First-principles data

formula & case & functional & remark & result \\
\hline
HfO$_{2}$ in the polar orthorhombic (Pca2₁) phase with anion-site N (3.12%) and compensating vacancies on 1.56% of the O sites & (111)-oriented layer strained -2% along both in-plane axes, Hf$_{32}$O$_{61}$N$_{2}$ cell & DFT (r2SCAN) & not checked against measurements & mean static permittivity (at fixed strain) 20.5; static permittivity normal to the film (at fixed strain) 21.9; mean optical permittivity 4.79; static permittivity along the long axis a (at fixed strain) 18.4; static permittivity along b (at fixed strain) 21.5; static permittivity along the polar axis c (at fixed strain) 21.7 \\
bare W(110) & reaction Si2Cl6 → Si2Cl3* + Cl* + Cl* + Cl* (in which further bonds part too), 1.13 nm² cell, gas at 10 Pa & transition-state theory on r2SCAN+rVV10 & this method missed its lab check on sticking probabilities; a lower, reacted state exists; other bonds change too & log10 of the reverse rate constant in s⁻¹ (250 °C) -39.0 \\
a-Si$_{3}$N$_{4}$ with 4.3 NH$_{2}$/nm² and 4.3 NH/nm² & SiH3(NSi2H6) adsorbed, 1.16 nm² supercell & transition-state theory on r2SCAN+rVV10 & not checked against measurements; one patch of a glass that a learned potential made; the slab has a lower form & Arrhenius activation energy of molecular desorption (250 °C) 0.58 eV; log10 of the prefactor of molecular desorption in s⁻¹ (250 °C) 17.5; log10 of the rate constant of molecular desorption in s⁻¹ (150 °C) 10.5; log10 of the rate constant of molecular desorption in s⁻¹ (250 °C) 11.9; log10 of the rate constant of molecular desorption in s⁻¹ (350 °C) 12.8 \\
aqueous cleavage of the Si-O bond of Si(CH3)2-O in the ring Si(CH3)2O(SiH2O)2 (a cluster model of a low-k organosilicate) by acid hydrolysis with H3O⁺ & 1 M etchant, +3 explicit H2O, direct reaction, no adduct formed & ωB97M-V/SMD//B3LYP-D4 & this method missed its lab check; probably too high, as the hydronium must stay beside the bond & Gibbs energy of the reactant complex relative to the separated reactants (25 °C) 36.3 kJ/mol; Gibbs energy of the transition state relative to the separated reactants (Si-O forms, Si-O breaks and 2 H transfers, 25 °C) 100.3 kJ/mol; Gibbs energy of the product complex relative to the separated reactants (25 °C) 42.2 kJ/mol \\
C on Si's site near the interface of SiO2 on the polar faces of 4H-SiC & 3.2 Å into the 4H-SiC from interface 1, the Si face, (0001), of 4H-SiC against SiO2, at a site bonded to 4 C, Fermi level at the VBM of 4H-SiC, against graphite and Si & HISS & one site in one model; not checked against measurements & formation energy (charge +1) 4.54 eV; formation energy (charge 0) 4.51 eV; formation energy (charge -1) 8.27 eV \\
isolated neutral Cd–Au atom pair & lowest electronic state found, relative to the separated-atom limit & scalar-relativistic Hartree-Fock & not checked against measurements & interaction energy (0.4 Å apart) 8363.3 eV; interaction energy (0.45 Å apart) 5824.0 eV; interaction energy (0.5 Å apart) 4187.0 eV; interaction energy (0.6 Å apart) 2324.1 eV; interaction energy (0.7 Å apart) 1340.7 eV; interaction energy (0.8 Å apart) 792.5 eV \\
N atom transfer from adsorbed CH$_{3}$N to the Al-terminated θ-CuAl$_{2}$(001) surface, leaving CH$_{3}$* & - & r2SCAN+rVV10//rev-vdW-DF2 & the same calculation in rev-vdW-DF2 missed its lab check & activation barrier from the adsorbed reactant 1.86 eV \\
Cu_4 cluster on the bare buckled-dimer Ge(100) surface in its p(2×2) cell & no reaction with the surface & r2SCAN+rVV10 & this method missed its lab check; may include a change of the surface itself; an atom lies within the surface & energy of the heaped or upright form less the flat-lying form 0.26 eV \\
dissociation of adsorbed SiH$_{2}$Cl into SiH$_{2}$* and Cl* on Si-terminated Mo$_{3}$Si(110) & - & rev-vdW-DF2 & this method missed its lab check & activation barrier from the adsorbed reactant 0.12 eV \\
amorphous Al$_{2}$O$_{3}$ with 7.2 OH/nm² & reaction O-H* + Ru(EtCp)(dmpd) → O-Ru(EtCp)* + Hdmpd (Ru(EtCp)(dmpd) = (2,4-dimethylpentadienyl)(ethylcyclopentadienyl)ruthenium), 1.11 nm² supercell & optB88-vdW//r2SCAN+rVV10 & r2SCAN+rVV10 missed its lab check on barriers; crowded by its periodic images; one patch of a glass that a learned potential made; the slab has a lower form & activation barrier (from the adsorbed state) 1.20 eV; transition-state energy (relative to the separated reactants) -0.23 eV \\
rutile-structured TiO$_{2}$ with 2 aluminum substituted for titanium and 1 missing oxygen atom per 16 formula units & epitaxial (001) film at a biaxial strain of +1%, most stable of the arrangements tested, Cm phase, in the ideal rutile frame with a ≤ b & r2SCAN+rVV10 & not checked against measurements; the rutile cell can't hold a distortion that may lower it; functionals disagree on whether it's polar; undoped rutile TiO2 comes out much too soft; includes local shifts around the defects & mean polar displacement of Ti along a 0.032 Å; mean polar displacement of Ti along b 0.032 Å; mean polar displacement of Ti along c 0.013 Å \\
activated complex for boron diffusion into the (110) face of NiAl terminated by aluminum and nickel & 1.4 B/nm², most stable subsurface site at depth ≤ 2.15 Å ↔ most stable site at depth 2.15–4.3 Å & rev-vdW-DF2 & - & height of B above the clean surface's top atoms -2.22 Å; distance from B to the nearest Ni 1.82 Å; distance from B to the nearest Al 2.10 Å; Bader charge of B -1.48 e \\
4H-SiC & C$_{\mathrm{i}}$, 4H polytype, charge +1, spin 1/2, about C1 symmetry, nucleus: Si with 4 C at 1.83 to 1.88 Å, 2.58 Å from the atom with the most spin, mean of 2 alike & DD-PBE0 on HSE06 geometries & the isotropic part lacks core polarization & isotropic ²⁹Si hyperfine coupling a -67.4 MHz; axial ²⁹Si hyperfine coupling b (A∥ = a + 2b) -6.79 MHz \\
gas-phase dissociative ionization e⁻ + GeMe3(SiMe3) → GeMe2(SiMe3) + CH3⁺ + 2 e⁻ & - & PBE0-D3(BJ)//ωB97X-D3(BJ) & not checked against measurements & thermochemical threshold energy at 0 K 13.17 eV \\
amorphous 3:1:2 indium-gallium-zinc oxide & O atom (bonded to 1 In, 1 Ga and 1 Zn; 3.69 Å from the defect) at an O vacancy (charge +2; the missing O was bonded to 1 In, 2 Ga and 1 Zn; nearest metals Zn at 2.0 Å, In at 2.1 Å, Ga at 2.2 Å, Ga at 2.3 Å and In at 3.7 Å) & DFT (r2SCAN) & not checked against measurements; a learned potential made the glass; includes a lasting rearrangement of the glass; without the cell's charged background, about 0.2 eV higher per unit of positive charge; with the core hole its sign may differ & initial-state O 1s binding-energy shift (relative to its element's mean in the defect-free film) -0.14 eV; initial-state O 1s binding-energy shift (relative to the same atom without the defect) 0.09 eV \\
loss of one H atom from adsorbed CH$_{3}$NC(CH$_{3}$)NC to the Ir(111) surface, leaving CH$_{2}$NC(CH$_{3}$)NC* and H* & - & RPBE//rev-vdW-DF2 & not checked against measurements & reaction energy (each species adsorbed separately) -0.22 eV \\
bare Si(100), with buckled dimers (p(2×2)) & F atom (bonded to Si of the surface; one of 3 alike) of reacted SF4 (split into FS (on Si) and 3 × F (on Si)), coverage 0.85 per nm² & r2SCAN ΔSCF on r2SCAN+rVV10 geometries & its lab check passed, but had no case like this; other products may be lower & core-level F 1s binding energy (from the vacuum level of the adsorbate-free surface, calibrated to one measured line) 690.39 eV \\
gas-phase dissociative electron attachment e⁻ + SiEt2Cl2 → SiEt2Cl + Cl⁻ & - & r2SCAN-D4//ωB97X-D3(BJ) & not checked against measurements & thermochemical threshold energy at 0 K 1.27 eV \\
isolated neutral Zr–Bi atom pair & for the lowest-energy unrestricted determinant found & scalar-relativistic Hartree-Fock & unlike r2SCAN's & net number of unpaired spins (1.2 Å apart) 3; net number of unpaired spins (2.2 Å apart) 3 \\
amorphous 1:3:6 indium-gallium-zinc oxide & Zn atom (neighbours O at 1.89, 1.93, 2.01 and 2.05 Å; nearest metal In at 3.08 Å; 4.38 Å from the defect) at an O vacancy (charge +1; the missing O was bonded to 1 Ga and 3 Zn; nearest metals Ga at 1.7 Å, Zn at 2.1 Å, Zn at 2.4 Å, Zn at 2.7 Å and Zn at 3.3 Å) & HSE06 on r2SCAN geometries & not checked against measurements; a learned potential made the glass; the isotropic part lacks core polarization; this form is never the stable one in HSE06 & isotropic ⁶⁷Zn hyperfine coupling 21.8 MHz; principal ⁶⁷Zn hyperfine value (smallest in size) 20.9 MHz; principal ⁶⁷Zn hyperfine value (middle in size) 21.1 MHz; principal ⁶⁷Zn hyperfine value (largest in size) 23.5 MHz \\
perovskite SrHfO$_{3}$ (1 V_Sr + 2 H_i, 8-f.u. supercell) & cell relaxed to zero stress, most favorable configuration found, in space group Pm, pseudocubic coordinate system with a ≤ b ≤ c & DFT (PBEsol) & the same calculation in r2SCAN+rVV10 missed its lab check & soft-mode frequency along a 81 cm-1; soft-mode frequency along b 174 cm-1; soft-mode frequency along c 214 cm-1; soft-mode share of the ionic permittivity along a 0.15; soft-mode share of the ionic permittivity along b 0.17; soft-mode share of the ionic permittivity along c 0.14 \\
third transition state in the aqueous oxidation of the Si-Si bond of SiH2F-SiH3 (a cluster model of silicon) by HO2⁻ & 3 further explicit waters, etchant at 1 mol/L, multistep oxidation; at this point: Si-O forms, Si-Si breaks and O-O breaks & ωB97M-V/SMD//B3LYP-D4 & - & Si-Si Wiberg bond order (bond to the leaving group) 0.70; intrinsic atomic orbital charge on the central Si 1.08 e; intrinsic atomic orbital charge on the leaving Si 0.27 e \\
gaseous MnS2⁻ & quintet, anion of: manganese disulfide & ωB97X-D3(BJ) & - & harmonic wavenumber (mode 1 of 4 in ascending order) 52 cm-1; harmonic wavenumber (mode 2 of 4 in ascending order) 96 cm-1; harmonic wavenumber (mode 3 of 4 in ascending order) 276 cm-1; harmonic wavenumber (mode 4 of 4 in ascending order) 490 cm-1 \\
amorphous SiO2 with 4.1 OH per nm² & reaction O-H* + Hf(NMe2)4 → O-Hf(NMe2)3* + HNMe2 (Hf(NMe2)4 = tetrakis(dimethylamido)hafnium) at a full inhibitor layer of butylphosphonic acid (bound by BuPO3H2 + OH* → PC4H10O3* + H2O; 3.4 per nm²), 1.45 nm² cell, gas at 10 Pa & transition-state theory on r2SCAN+rVV10 & not checked against measurements; from a constrained structure, not a true saddle; one patch of a glass that a learned potential made; the slab has a lower form; with estimated vibrations & log10 of the prefactor of the reaction from the adsorbed state in s⁻¹ (250 °C) 9.9; log10 of the rate constant of the reaction from the adsorbed state in s⁻¹ (250 °C) -33.8 \\